Computed values

We ran transition-state theory on rev-vdW-DF2//r2SCAN+rVV10 on tris(dimethylamino)silane adsorbed on a full inhibitor layer of butanethiol (bound by BuSH → C4H9S* + ½ H2; 6.1 per nm²), less one molecule per cell, on clean (111) surface of copper (1.48 nm² periodic slab, gas held at 10 Pa) (remark: not checked against measurements; with estimated vibrations) and found that its log10 of the fractional coverage of physisorbed or chemisorbed intact molecules in equilibrium with the gas at 250 °C, not counting reactions is -11.0.

We ran r2SCAN+rVV10 on the reaction MoO2Br* + H2 → MoHO2* + HBr on amorphous Ta2O5 with 4.7 OH per nm², carrying the product of O-H* + MoO2Br2 → O-MoO2Br* + HBr (1.27 nm² cell) (remark: not checked against measurements; one patch of a glass that a learned potential made; the precursor's own reaction is doubtful; the slab has a lower form) and found that its saddle-point energy relative to the isolated reactants is 1.43 eV, its E(adsorbed products) − E(separated reactants) is 1.19 eV, its ΔE_rxn (separated reactants → separated products) is 1.55 eV and its product desorption energy is 0.36 eV.

When trichloro(cyclopentadienyl)hafnium adsorbed on a full inhibitor layer of acetic acid (bound by AcOH + OH* → C2H3O2* + H2O; 6.7 per nm²), less one molecule per cell, on amorphous HfO2 film surface with an areal OH density of 6.7/nm² (in-plane cell area 1.19 nm²) is calculated with transition-state theory on r2SCAN+rVV10 (remark: not checked against measurements; one patch of a glass that a learned potential made; with estimated vibrations), the Arrhenius activation energy of molecular desorption at 250 °C is 1.18 eV, the lg(A/s⁻¹) for desorption of the undissociated molecule, T = 250 °C is 18.8, the log10[k_des,mol (s⁻¹)] at 150 °C is 4.7, the log10[k_des,mol (s⁻¹)] at 250 °C is 7.4 and the log10[k_des,mol (s⁻¹)] at 350 °C is 9.2.

We ran transition-state theory on optB88-vdW//r2SCAN+rVV10 on the reaction MoCl5 → MoCl4* + Cl* at a full inhibitor layer of butanoic acid (bound by nPrCOOH → C4H7O2* + ½ H2; 5.6 per nm²) on TiN (100), bare (1.78 nm² periodic slab, gas held at 10 Pa) (remark: not checked against measurements; a product has no bond to the surface, and might desorb; an unconfirmed saddle; each molecule is taken to wait as the bound ion; with estimated vibrations) and found that its log10(k_−1/s⁻¹) for the reverse step at 400 °C is 10.2.

When the reaction Ru(tmm)(CO)3 → Ru(tmm)(CO)2* + CO* (Ru(tmm)(CO)3 = tricarbonyl(trimethylenemethane)ruthenium) on O-precovered W(110) (θ = 0.5 ML, threefold hollows, 2×1 structure) (in-plane cell area 1.13 nm²) is calculated with RPBE//r2SCAN+rVV10 (remark: r2SCAN+rVV10 missed its lab check on barriers; a bond of the adsorbed molecule is much longer than in the gas; a lower path may exist; a lower, reacted state exists; the saddle may be that of another motion), the surface reaction barrier starting from the adsorbed state is 0.18 eV.

We ran r2SCAN+rVV10 on dicarbonyl(methylcyclopentadienyl)(nitrosyl)molybdenum adsorbed on clean (110) surface of molybdenum (in-plane cell area 1.12 nm²) (remark: a bond of the adsorbed molecule is much longer than in the gas) and found that its closest Mo···Mo contact between the adsorbed molecule and the surface is 2.80 Å.

When the reaction [C2H4S2]H* + Ru(EtCp)2 → [C2H4S2]Ru(EtCp)* + EtCpH (Ru(EtCp)2 = bis(ethylcyclopentadienyl)ruthenium) at a full inhibitor layer of 1,2-ethanedithiol (bound by ethanedithiol + NH2* → C2H5S2* + NH3; 3.4 per nm²), less one molecule per cell, on amorphous Si3N4 with 4.3 NH2 and 4.3 NH per nm² (1.16 nm² cell) is calculated with r2SCAN+rVV10 (remark: one patch of a glass that a learned potential made; the reference layer relaxed to a lower form; the slab has a lower form), the partial charge of the reacting S atom at the transition state from Bader analysis is -0.28 e, the partial charge of the reacting H atom at the transition state from Bader analysis is 0.19 e, the partial charge of the reacting Ru atom at the transition state from Bader analysis is 0.68 e and the partial charge of the reacting C atom at the transition state from Bader analysis is -0.15 e.

When the reaction Ta(NtBu)(NMe2)3 → C10H26N4Ta* + H* (by C-H scission; Ta(NtBu)(NMe2)3 = (tert-butylimido)tris(dimethylamido)tantalum) at a full inhibitor layer of (dimethylamino)trimethylsilane (bound by SiMe3(NMe2) → SiC5H14N* + ½ H2; 1.9 per nm²) on bare Ru(0001) (1.57 nm² cell) is calculated with optB88-vdW//r2SCAN+rVV10 (remark: not checked against measurements; an unconfirmed saddle; the inhibitors move aside, over an unknown barrier), the surface reaction barrier starting from the adsorbed state is 1.48 eV.

We ran transition-state theory on rev-vdW-DF2//r2SCAN+rVV10 on MoO2Cl2 adsorbed on a full inhibitor layer of acetylacetone (enol) (bound by Hacac + OH* → C5H7O2* + H2O; 2.8 per nm²) on wurtzite CoO(0001) with 5.7 bridging OH per nm² (a model of cobalt's native oxide) (1.40 nm² cell) (remark: not checked against measurements; this method nearly closes the oxide's gap; with estimated vibrations) and found that its Arrhenius activation energy of molecular desorption at 400 °C is 2.23 eV, its log10[k_des,mol (s⁻¹)] at 250 °C is -3.7, its log10[k_des,mol (s⁻¹)] at 400 °C is 1.1 and its log10[k_des,mol (s⁻¹)] at 550 °C is 4.1.

We ran transition-state theory on ωB97M-V//r2SCAN+rVV10 on the reaction O-H* + Ru(EtCp)2 → O-Ru(EtCp)* + EtCpH (Ru(EtCp)2 = bis(ethylcyclopentadienyl)ruthenium) at a full inhibitor layer of octylphosphonic acid (bound by OctPO3H2 + OH* → PC8H18O3* + H2O; 4.1 per nm²), less one molecule per cell, on amorphous SiO2 with 4.1 OH per nm² (1.45 nm² cell, gas at 10 Pa) (remark: not checked against measurements; from a constrained structure, not a true saddle; one patch of a glass that a learned potential made; the reference layer relaxed to a lower form; the slab has a lower form; with estimated vibrations) and found that its log10 of the rate constant from the adsorbed state in s⁻¹ at 250 °C is -23.0.

When the reaction RuCp2 → C10H9Ru* + H* (by C-H scission; RuCp2 = bis(cyclopentadienyl)ruthenium) on pristine W-terminated WC(0001) surface (in-plane cell area 0.88 nm²) is calculated with RPBE//r2SCAN+rVV10 (remark: not checked against measurements), the energy of the adsorbed products relative to the separated reactants, with surface annealing is -0.46 eV.

When the reaction [C4H9S]* + Hf(NMe2)4 → NMe2* + [C4H9S]Hf(NMe2)3 (Hf(NMe2)4 = tetrakis(dimethylamido)hafnium) at a full inhibitor layer of butanethiol (bound by BuSH → C4H9S* + H*; 4.4 per nm²) on bare NiSi(010) surface, indexed in Pnma with b as the shortest axis (1.13 nm² periodic slab, gas held at 10 Pa) is calculated with transition-state theory on r2SCAN+rVV10 (remark: not checked against measurements; crowded by its periodic images; from a constrained structure, not a true saddle; the final products' energy is unknown; the slab has a lower form; with estimated vibrations), the log₁₀ of the net reaction rate per surface site (s⁻¹) at 150 °C, side reactions ignored is -48.2, the log₁₀ of the net reaction rate per surface site (s⁻¹) at 250 °C, side reactions ignored is -40.3 and the log₁₀ of the net reaction rate per surface site (s⁻¹) at 350 °C, side reactions ignored is -35.0.

When the reaction HfCl4 → HfCl3* + Cl* at a full inhibitor layer of 3-hexyne (bound by hexyne → C6H9* + ½ H2; 3.2 per nm²) on bare TaN(100) (cubic, distorted) (in-plane cell area 1.54 nm²) is calculated with rev-vdW-DF2//r2SCAN+rVV10 (remark: not checked against measurements; from a constrained structure, not a true saddle; its electronic state is in doubt; the ideal slab's distortion is peculiar to this cell; the inhibitors move aside, over an unknown barrier), the saddle-point energy relative to the isolated reactants is 1.24 eV and the surface reaction barrier starting from the adsorbed state is 1.66 eV.

We ran ωB97M-V//r2SCAN+rVV10 on the reaction MoO2Cl2 → MoO2Cl* + Cl* on hydroxylated (0001) surface of hexagonal La2O3 with 10.0 OH groups per nm² (in-plane cell area 1.20 nm²) (remark: not checked against measurements; other bonds change too; the product is barely a minimum; the slab has a lower form; the surface has many forms, and lower ones may exist) and found that its E(adsorbed products) − E(separated reactants) is -2.99 eV.

When the reaction O-H* + Ru(tmm)(CO)3 → O-Ru(CO)3(tmm·H)* (Ru(tmm)(CO)3 = tricarbonyl(trimethylenemethane)ruthenium) at a full inhibitor layer of pyridine (bound by pyridine → C5H4N* + H*; 2.0 per nm²) on amorphous MoO3 slab with a surface OH density of 4.1 per nm², modeling the native oxide on molybdenum (1.46 nm² periodic slab, gas held at 10 Pa) is calculated with transition-state theory on r2SCAN+rVV10 (remark: not checked against measurements; a structure isn't fully relaxed; from a constrained structure, not a true saddle; its electronic state is in doubt; one patch of a glass that a learned potential made; with estimated vibrations), the log10(k_−1/s⁻¹) for the reverse step at 250 °C is 4.6.

When the reaction Mo(PhEt)2 → Mo(PhEt)* + PhEt (Mo(PhEt)2 = bis(ethylbenzene)molybdenum) on 4H-SiC(0001), with one OH on each top Si atom (0.98 nm² cell, gas at 10 Pa) is calculated with transition-state theory on optB88-vdW//r2SCAN+rVV10 (remark: r2SCAN+rVV10 missed its lab check on sticking probabilities; a lower path may exist; an electron probably moves on adsorption; crowded by its periodic images; on the hexagonally stacked one of this polytype's two terraces; the path was followed in a higher electronic state; the saddle covers only part of the step; the saddle may be that of another motion), the log₁₀ of the net reaction rate per surface site (s⁻¹) at 150 °C, side reactions ignored is -14.7, the log₁₀ of the net reaction rate per surface site (s⁻¹) at 250 °C, side reactions ignored is -12.0, the log₁₀ of the net reaction rate per surface site (s⁻¹) at 350 °C, side reactions ignored is -10.2 and the log₁₀ of the net reaction rate per surface site (s⁻¹) at 450 °C, side reactions ignored is -8.9.

We ran HSE06-D3(BJ)//r2SCAN+rVV10 on the reaction O-H* + Ru(EtCp)2 → O-Ru(EtCp)* + EtCpH (Ru(EtCp)2 = bis(ethylcyclopentadienyl)ruthenium) on hydroxylated rutile SnO2(110), with 4.7 terminal OH and 4.7 bridging OH per nm² (1.29 nm² cell) (remark: r2SCAN+rVV10 missed its lab check on barriers; an electron probably moves on adsorption; sensitive to the slab's thickness) and found that its surface reaction barrier starting from the adsorbed state is 2.49 eV.

When the reaction [C5H15NSi]* + HfCl4 → [C5H15NSi]·HfCl4 at a full inhibitor layer of (dimethylamino)trimethylsilane (bound by SiMe3(NMe2) → SiMe3(NMe2)*; 0.9 per nm²) on amorphous Al2O3 with 7.2 F per nm² (1.11 nm² cell, gas at 10 Pa) is calculated with transition-state theory on rev-vdW-DF2//r2SCAN+rVV10 (remark: not checked against measurements; one patch of a glass that a learned potential made; the slab has a lower form; with estimated vibrations), the log₁₀ of the net reaction rate per surface site (s⁻¹) at 150 °C, side reactions ignored is -15.4, the log₁₀ of the net reaction rate per surface site (s⁻¹) at 250 °C, side reactions ignored is -12.5 and the log₁₀ of the net reaction rate per surface site (s⁻¹) at 350 °C, side reactions ignored is -10.6.

When the reaction Mo(NtBu)2(NMe2)2 → C12H29MoN4* + H* (by C-H scission; Mo(NtBu)2(NMe2)2 = bis(tert-butylimido)bis(dimethylamido)molybdenum) on bare Co(0001) (1.47 nm² cell) is calculated with rev-vdW-DF2//r2SCAN+rVV10 (remark: r2SCAN+rVV10 missed its lab check on barriers), the surface reaction barrier starting from the adsorbed state is 0.55 eV and the saddle-point energy relative to the isolated reactants is -1.64 eV.

We ran transition-state theory on optB88-vdW//r2SCAN+rVV10 (no better than guessing on published processes) on the initial uptake of Mo(CO)6 with no inhibitor on bare TiC(100) versus amorphous SiO2 with 4.1 OH per nm² (precursor at 10 Pa) (remark: r2SCAN+rVV10 missed its lab check on sticking probabilities; first steps on ideal surfaces, not a film's selectivity; one patch of a glass that a learned potential made; the limits are for a further step that takes 1 s or no time; the slab has a lower form; this approach missed its lab check on selectivity; uptake on TiC(100) may be too low) and found that its lower-bound log₁₀ uptake-rate ratio, TiC(100)/SiO2, at 150 °C is 0.7, its lower-bound log₁₀ uptake-rate ratio, TiC(100)/SiO2, at 250 °C is -2.6, its lower-bound log₁₀ uptake-rate ratio, TiC(100)/SiO2, at 350 °C is -4.8, its upper bound of the log10 uptake-rate ratio of TiC(100) to SiO2 at 150 °C is 6.3, its upper bound of the log10 uptake-rate ratio of TiC(100) to SiO2 at 250 °C is 4.8 and its upper bound of the log10 uptake-rate ratio of TiC(100) to SiO2 at 350 °C is 3.8.

When MoO2Cl2 adsorbed on a full inhibitor layer of butylphosphonic acid (bound by BuPO3H2 → PC4H10O3* + H*; 3.8 per nm²), less one molecule per cell, on bare C54-TiSi2(001) slab (in-plane cell area 1.57 nm²) is calculated with transition-state theory on r2SCAN+rVV10 (remark: not checked against measurements; the slab has a lower form; with estimated vibrations), the Arrhenius activation energy of molecular desorption at 400 °C is 1.44 eV, the lg(A/s⁻¹) for desorption of the undissociated molecule, T = 400 °C is 17.9, the log10[k_des,mol (s⁻¹)] at 250 °C is 4.0, the log10[k_des,mol (s⁻¹)] at 400 °C is 7.1 and the log10[k_des,mol (s⁻¹)] at 550 °C is 9.1.